First-principles data

PBEsol ΔSCF on r²SCAN+rVV10 geometries gives an N atom (in C11H24N3Zr; bonded to H, 2 C and Zr; donating an H bond to O) of reacted ZrCp(NMe2)3 (turned into C11H24N3Zr (with H from the slab, on O)) on α-cristobalite SiO₂(101) with 4.9 Q³ silanols/nm² (coverage 0.61 per nm²) (remark: not checked against measurements; other products may be lower) a core-level N 1s binding-energy shift (relative to N bonded to 2 C and Zr in gaseous ZrCp(NMe2)3, a mean over 3 such atoms) of 2.40 eV.

HSE06 on r²SCAN+rVV10 geometries predicts that GaN in the flat-layer P6_3/mmc-type hexagonal structure (planarity imposed), with Li on 12.5% and P on 12.5% of cation sites (stress-free, one quasi-random Ga36Li6P6N48 cell) (remark: not checked against measurements) has a highest filled level relative to the wurtzite phase's (aligned at the anions) of 0.16 eV and a lowest empty level relative to the wurtzite phase's (aligned at the anions) of -0.49 eV.

optB88-vdW//rev-vdW-DF2 predicts that SiH2Cl2 adsorbed on Si-terminated Mo3Si(110) precovered with 8.9 Si per nm² (1.35 nm² cell) (remark: the same calculation in rev-vdW-DF2 missed its lab check on clean surfaces; an adsorbed state may be short-lived; it binds differently on the clean surface) has a change in adsorption energy from the clean surface (positive if weaker) of 0.89 eV.

r²SCAN on HSE06 geometries gives a defect pair of the nitrogen vacancy and gallium replacing aluminum in wurtzite aluminum nitride (P6₃mc, No. 186) (charge -2, spin 1/2, about Cs symmetry, nucleus: N with 4 Al at 1.86 to 1.94 Å, 3.55 Å from the atom with the most spin, mean of 2 alike) (remark: in a test radical the isotropic part was over 25% off the all-electron value) an isotropic ¹⁴N hyperfine coupling a of 28.0 MHz and an axial ¹⁴N hyperfine coupling b (A∥ = a + 2b) of 2.39 MHz.

LC-ωPBE-D3(BJ)/SMD//B3LYP-D4 gives the H₃PO₄-promoted aqueous-phase hydrolysis of the Si-O linkage in the Si(OH)₃-OSi(OH)F₂ cluster representing SiO₂ (3 further explicit waters, etchant at 1 mol/L, associative path) (remark: this method missed its lab check) a log10 of the Eyring rate per bond in s⁻¹ (25 °C, 1 mol/L of etchant) of 0.3.

r²SCAN+rVV10 gives an isolated Co adatom on Mo(110) whose top layer contains Ta at a fraction of 1/4 (remark: functionals disagree on its spin; the added element's arrangement is assumed) a distance to the nearest Mo atom (at the easiest hop's saddle) of 2.38 Å, a height above the clean surface's outermost atom (at the easiest hop's saddle) of 1.94 Å, a Bader charge (at the easiest hop's saddle) of -0.20 e and a magnitude of its Hirshfeld spin moment (at the easiest hop's saddle) of 2.00 μB.

DFT-HSE06 predicts that near-interface V_O, SiO₂ on Si-strained Si₀.₇₅Ge₀.₂₅(110) (4.3 Å into the amorphous SiO2 from interface 1, at a site bonded to 2 Si) (remark: one site in one model) has a net spin moment (charge state +1) of 1 μB, a shortest distance across the vacancy, Si-Si (charge state +1) of 5.13 Å and a largest Hirshfeld spin of one atom, on Si (charge state +1) of 0.67 μB.

RPBE on r²SCAN geometries gives vacancy-mediated migration of tungsten in cubic OsAl (Pm3̄m, No. 221) (on Al's site, paired with a vacancy of Al) (remark: not checked against measurements; activation energies built on it missed their lab check) a migration barrier (in all three dimensions) of 5.13 eV and a top of the highest hop in which the guest moves (above the lowest guest-vacancy pair) of 5.13 eV.